Computed values

Within r2SCAN shifted to the HSE06 gap, GaGe4V20S40 (I-4) is found to have a refractive index n (λ → ∞) of 3.46, an optical dielectric constant of 12.0, a real part of the complex refractive index at 589 nm of 3.35, a long-wavelength Δn of 0.094, a double refraction for 589 nm light of 0.021 and a photon energy at which the direct absorption coefficient reaches 1 μm⁻¹ of 1.09 eV.
Ca3Ga2P4 (C2/c) was studied in r2SCAN shifted to the HSE06 gap, where its refractive index n (λ → ∞) equals 2.92, its optical dielectric constant equals 8.52, its real part of the complex refractive index at 589 nm equals 3.32, its long-wavelength Δn equals 0.195, its double refraction for 589 nm light equals 0.300 and its photon energy at which the direct absorption coefficient reaches 1 μm⁻¹ equals 2.36 eV.